CuMg$_2$Gd (space group Cmcm, #63) by DFT-r2SCAN -> bulk modulus 55 GPa
GaBe$_2$CuTe$_4$ (space group I$\bar{4}$2m, #121), (102) face by DFT-r2SCAN -> ionization potential 5.1 eV
ordered GaSb$_{0.75}$As$_{0.25}$ (space group R3m, #160) by r²SCAN+rVV10 -> volume 27 Å³ per atom
B2 RhSm, (211) face by DFT-r2SCAN -> surface energy 1.2 J/m²
ordered GeTe$_{0.75}$S$_{0.25}$ (space group P2/c, #13) by DFT-r2SCAN -> volume 27 Å³ per atom
Co$_4$Fe (space group I4/m, #87) by DFT-PBEsol -> mean spin polarisation of a current that phonons alone scatter 96 %, largest spin polarisation along any direction of a current that phonons alone scatter 96 %, size of the mean spin polarisation of a current that phonons alone scatter 96 %, phonon-limited resistivity at 300 K along the best direction 3.32 μΩ cm
ScYO$_2$ (space group R$\bar{3}$m, #166), (0001) face by DFT-r2SCAN -> surface energy 1.2 J/m²
Mn3Co4Ga (space group I4/mmm), (116) surface by DFT-r2SCAN -> surface energy 2.2 J/m²